Computed values

compound, space group, system, functional, remark, formation energy E_f [eV]
Ge4STe3, Pm, "neutral vacant Ge site (VGe) (next to 1 S and 5 Te), 32-atom cell, from the pure elements", PET-OMAD-S (machine-learned potential), -, 0.28
KMgH3, Pm-3m, "neutral Mg vacancy, 40-atom cell, from the pure elements", DFT-PBEsol, -, 5.40
InF3, R-3c, "neutral O interstitial, 32-atom cell, In-rich", DFT-PBE, -, 2.36
Ba2PCl, R-3m, "neutral vacant P site (VP), 28-atom cell, from the pure elements", PBEsol+D3, doubtful: it includes the strain energy of another functional's geometry, 3.81
TiZrMg2S6, R3, "neutral vacant Mg site (VMg) (site 2 of 2), 40-atom cell, from the pure elements", DFT-PBE, -, 4.73
bixbyite Sc2O3, -, "neutral Sc interstitial (Sc_{i}), 40-atom cell, Sc-rich", MACE-MPA-0 (machine-learned potential), -, 2.05
FeRuCl6, P-31m, "neutral Fe interstitial (Fe_{i}), 24-atom cell, from the pure elements", SevenNet-l3i5 (machine-learned potential), doubtful: it includes the strain energy of another functional's geometry, 0.62
Si3Ge7, R3m, "neutral Ge antisite on the Si site (GeSi) (site 3 of 3), 40-atom cell, Si-rich", SevenNet-0 (machine-learned potential), -, 0.02
CuNaO2, Cmcm, "neutral Na interstitial (Na_{i}), 32-atom cell, from the pure elements", PBE+D4, doubtful: it includes the strain energy of another functional's geometry, -1.07
Ru2ThGe2, I4/mmm, "neutral vacant Ru site (VRu), 25-atom cell, from the pure elements", PET-OMat-S (machine-learned potential), -, 1.24
WMoSe4, P-6m2, "neutral Se-on-W antisite, 24-atom cell, from the pure elements", PBE+D3(BJ), -, 4.83
WMoSi4, Cmmm, "neutral Mo antisite on the W site (MoW), 36-atom cell, from the pure elements", DFT-PBEsol, -, -0.46
ZnTe, -, "neutral vacant Te site (VTe), 32-atom cell, Zn-rich", PBEsol+D3(BJ), doubtful: it includes the strain energy of another functional's geometry, 3.08
Rh2Ba, Fd-3m, "neutral vacant Ba site (VBa), 24-atom cell, Ba-rich", PET-OMat-S (machine-learned potential), -, 2.44
beta-Ge3N4, P63/m, "neutral Ge vacancy, 28-atom cell, N-rich", vdW-DF-cx, doubtful: it includes the strain energy of another functional's geometry, 8.78
Sr3AsBr3, Pm-3m, "neutral vacant As site (VAs), 28-atom cell, from the pure elements", DFT-PBEsol, -, 4.02
Zn3SeTe2, I-4m2, "neutral Te-on-Se antisite, 30-atom cell, from the pure elements", MACE-MPA-0 (machine-learned potential), -, 0.33
Al2SeS, -, "neutral vacant Se site (VSe) in a sheet, 36-atom cell, from the pure elements", DFT-PBEsol, -, 2.68
Ge7Si5, R3, "neutral vacant Si site (VSi) (site 5 of 5), 24-atom cell, Ge-rich", DFT (r2SCAN), -, 3.01
Si3CSn2, P3m1, "neutral Si interstitial (Si_{i}), 24-atom cell, from the pure elements", PET-OMat-S (machine-learned potential), -, 2.47
ZnMgO2, P3m1, "neutral vacant Mg site (VMg) (site 3 of 3), 36-atom cell, from the pure elements", MACE-MPA-0 (machine-learned potential), -, 7.08
TaHf4C5, I4/m, "neutral vacant C site (VC) (next to 4 Hf and 2 Ta), 30-atom cell, from the pure elements", DFT-PBEsol, -, 1.08
In3GaAs4, P1, "neutral In vacancy (site 3 of 3), 32-atom cell, from the pure elements", DFT-PBEsol, -, 3.16
TiZrBa2O6, Fm-3m, "neutral vacant Ti site (VTi), 40-atom cell, from the pure elements", DFT (r2SCAN), -, 16.48
TiHfSe4, P-3m1, "neutral O in an interstitial position (O_{i}), 24-atom cell, from the pure elements", rev-vdW-DF2, -, -1.98
ZrHfS2Te2, P3m1, "neutral Hf antisite on the Zr site (HfZr), 24-atom cell, from the pure elements", r2SCAN+D3(BJ), -, 0.13
InGaPAs, I212121, "neutral As vacancy, 32-atom cell, from the pure elements", PET-OMat-S (machine-learned potential), -, 2.38
Al2In2BAs5, P1, "neutral As antisite on the Al site (AsAl) (site 2 of 2), 30-atom cell, from the pure elements", DFT-PBEsol, -, 2.10
RbYS2, R-3m, "neutral S vacancy, 28-atom cell, from the pure elements", DFT-PBEsol, doubtful: it includes the strain energy of another functional's geometry, 4.75
Ga2NAs, P3m1, "neutral vacant Ga site (VGa) (4-fold site), 36-atom cell, from the pure elements", DFT-PBEsol, -, 0.57
In3P2As, P3m1, "neutral In antisite on the P site (InP) (site 2 of 4), 36-atom cell, from the pure elements", DFT (LDA), doubtful, 2.30
t-SnBaF4, -, "neutral vacant F site (VF) (next to 1 Sn), 24-atom cell, from the pure elements", rev-vdW-DF2, -, 5.29